First-principles data

α-cristobalite SiO2(101) with 4.9 single silanols per nm², reaction O-HfCl3* + NH3 → O-HfCl2(NH2)* + HCl (co-reactant's ligand exchange; following O-H* + HfCl4 → O-HfCl3* + HCl; the grafted Hf is bonded to one O and one OH of the surface), 1.63 nm² cell
functional: r²SCAN+rVV10
remark: this method missed its lab check on barriers; the saddle may be that of another motion
activation barrier relative to the adsorbed state: 1.90 eV
TS energy vs. separated reactants: 0.66 eV
activation energy of the reverse reaction starting from the adsorbed products: 0.11 eV
overall energy barrier including desorption (largest rise from any state to a later one): 2.15 eV

Si(110), with one H on each top Si atom, reaction SiH4 → SiH3* + H* (opening one of the surface's Si-Si bonds), 1.25 nm² cell
functional: ωB97M-V//r²SCAN+rVV10
remark: r2SCAN+rVV10 missed its lab check on barriers
activation energy from the adsorbed state: 2.96 eV
apparent activation energy relative to the separated reactants: 2.77 eV